Simulation summary

[r2SCAN] monoclinic potassium strontium calcium fluoride K₂SrCaF₆ (P2₁/c): mean Bader charge (K) = 0.89 e, mean Bader charge (Sr) = 1.70 e, mean Bader charge (Ca) = 1.67 e, mean Bader charge (F) = -0.86 e
[r2SCAN+rVV10] triclinic C₁₀H₁₉N₂O₅P (P1̄): mean Bader charge (C) = 0.27 e, mean Bader charge (H) = 0.17 e, mean Bader charge (P) = 3.87 e, mean Bader charge (O) = -1.44 e, mean Bader charge (N) = -1.32 e
[r2SCAN] AgScSnSe3 (Cmcm): mean Bader charge (Ag) = 0.22 e, mean Bader charge (Sc) = 1.81 e, mean Bader charge (Sn) = 0.95 e, mean Bader charge (Se) = -1.00 e
[r2SCAN] tetragonal MgMnPd₂ intermetallic (I4/mmm): mean Bader charge (Mg) = 1.59 e, mean Bader charge (Mn) = 0.72 e, mean Bader charge (Pd) = -1.16 e
[r2SCAN] cubic tin phosphide SnP₂ (Pa3̄): mean Bader charge (Sn) = 1.15 e, mean Bader charge (P) = -0.57 e
[r2SCAN] orthorhombic ZnAl₅ intermetallic (Amm2): mean Bader charge (Zn) = -0.48 e, mean Bader charge (Al) = 0.10 e
[r2SCAN] tetragonal iridium palladium phosphide IrPdP (P4/nmm): mean Bader charge (Ir) = -0.26 e, mean Bader charge (Pd) = 0.06 e, mean Bader charge (P) = 0.20 e
[r2SCAN+rVV10] monoclinic C₁₇H₁₇NO₂S (P2₁): mean Bader charge (C) = 0.11 e, mean Bader charge (H) = 0.11 e, mean Bader charge (O) = -1.22 e, mean Bader charge (N) = -1.34 e, mean Bader charge (S) = 0.03 e
[r2SCAN] hexagonal Mg₁₄ZnGa intermetallic (P6̄m2): mean Bader charge (Zn) = -2.92 e, mean Bader charge (Ga) = -2.75 e
[r2SCAN] orthorhombic strontium cobalt silicide SrCo₂Si₂ (Fddd): mean Bader charge (Sr) = 1.40 e, mean Bader charge (Co) = -0.75 e, mean Bader charge (Si) = 0.05 e
[r2SCAN+U] monoclinic zinc plutonium fluoride ZnPu₂F₈ (C2/m): mean Bader charge (Zn) = 1.54 e, mean Bader charge (Pu) = 2.37 e, mean Bader charge (F) = -0.78 e
[r2SCAN] cubic Cu₃Al intermetallic (Pm3̄n): mean Bader charge (Cu) = -0.53 e, mean Bader charge (Al) = 1.60 e
[r2SCAN+rVV10] rhombohedral cesium potassium gallium bromide CsKGa₂Br₈ (R3̄): mean Bader charge (Cs) = 0.87 e, mean Bader charge (K) = 0.86 e, mean Bader charge (Ga) = 1.41 e, mean Bader charge (Br) = -0.57 e
[r2SCAN] trigonal calcium magnesium beryllium hydride CaMgBe₂H₈ (P3̄): mean Bader charge (Ca) = 1.58 e, mean Bader charge (Mg) = 1.70 e, mean Bader charge (Be) = 1.62 e, mean Bader charge (H) = -0.82 e
[r2SCAN] Ti10Ga3As3 (P-62m): mean Bader charge (Ti) = 1.07 e, mean Bader charge (Ga) = -1.72 e, mean Bader charge (As) = -1.86 e
[r2SCAN] monoclinic KYb(BH₄)₄ (C2/c): mean Bader charge (K) = 0.89 e, mean Bader charge (Yb) = 2.00 e, mean Bader charge (B) = 1.76 e, mean Bader charge (H) = -0.62 e